Computed values

TASK on r²SCAN geometries predicts that heavily doped β-Ga2O3 (C2/m) in which Ce occupies 1.67% of the Ga positions (N_Ce = 6.3×10²⁰ cm⁻³) (neutral dopants periodically arranged on sites with 6-fold oxygen coordination, undoped lattice constants from r2SCAN, SOC omitted) (remark: not checked against measurements; dopant states pin the Fermi level, so the carrier count is an estimate) has a mean energy of the second-lowest majority-spin Ce f level in the conduction band (above the valence band edge) of 5.60 eV, a bottom of the second-lowest majority-spin Ce f level in the conduction band (above the valence band edge) of 5.44 eV, a top of the second-lowest majority-spin Ce f level in the conduction band (above the valence band edge) of 5.70 eV, a filling of the second-lowest majority-spin Ce f level in the conduction band of 0.0 % and a share on Ce of the second-lowest majority-spin Ce f level in the conduction band of 93 %.